DFT (r2SCAN) gives a Zn atom (with a share of the trapped electrons; neighbours O at 1.97, 2.09 and 2.11 Å; nearest metal Ga at 2.49 Å; 1.76 Å from the defect) at an O vacancy (charge 0; the missing O was bonded to 1 In, 1 Ga and 1 Zn; nearest metals Ga at 1.4 Å, Zn at 1.8 Å, In at 2.2 Å, Zn at 3.0 Å and In at 3.5 Å) in amorphous InGaZnO4 of low density (5.24 g/cm³) (remark: a learned potential made the glass) an increase in s-electron count within the atomic sphere relative to the same atom without the defect of 0.07.